DFT results

Crystal  Space group  Method  Remark  Result  expt.
EuLu3Al4  I4/mmm  GGA-PBE  -  volume per atom 22.7 Å3/atom  -
cubic MnRu2Te  Fm-3m, #225  r²SCAN  -  maximum on-site magnetic moment 3.89 μ_B; μ_0M 0.94 T; absolute value of the spin polarization at E_F 89 %; energy of the lowest non-ferromagnetic order relative to the ferromagnetic state 174 meV per magnetic atom  -
tetragonal PaRu2Os2B4  P42, #77  r²SCAN  -  volume per atom 12.4 Å3/atom  -
monoclinic Ba3Sn3O8(OH)2  Pm, #6  r2SCAN+rVV10  -  net magnetization 0.00 Bohr magnetons per atom  -
monoclinic CaFeF6  P21/c, #14  r2SCAN+U  the magnetic order is undecided  net magnetization 0.00 Bohr magnetons per atom  -
cubic CaCeF6  Fm-3m, #225  HSE  -  calculated smallest valence-to-conduction band separation at the same k-point 5.54 eV  -
KTcO(AsO4)  C2/c  HSE  -  calculated smallest valence-to-conduction band separation at the same k-point 2.52 eV; mass per unit volume 4.56 g/cc  -
orthorhombic niobium triiodide (NbI3)  Pmmn, #59  r2SCAN+D4  -  maximum on-site magnetic moment 0.59 μ_B; μ_0M 0.00 T; energy of the lowest non-ferromagnetic order relative to the ferromagnetic state -9 meV per magnetic atom  -
UAlSi  P63/mmc  r²SCAN  -  volume per atom 20.3 Å3/atom  -
tetragonal EuAl2Te4  I422, #97  GGA-PBE  -  calculated smallest valence-to-conduction band separation at the same k-point 0.23 eV  -
zircon scandium vanadate  -  r²SCAN  -  mass per unit volume 3.78 g/cc; cohesion energy 6.48 eV atom⁻¹  density = 3600 kg/m³
tetragonal Rb2NaLuCl6  I4/m, #87  GGA-PBE  -  calculated smallest valence-to-conduction band separation at the same k-point 5.20 eV  -